Simulation summary

1. orthorhombic MgTiN<sub>2</sub> (Pnma, no. 62): PET-OMat-S+D3(BJ) (machine-learned potential) ΔE<sub>f</sub> -1.45 eV per atom
2. tetragonal MgSc<sub>2</sub>Zr (P4/mmm, no. 123), tungsten replacing zirconium, 1 in 8: r2SCAN+SOC electronic density of states near the Fermi level (within about 0.4 eV) 0.987 states/eV per atom